Simulation summary

gaseous SbCl2(py), name: dichloro(pyridine)antimony by ωB97M-V//ωB97X-D3(BJ) (remark: not checked against measurements) → adiabatic IE 5.96 eV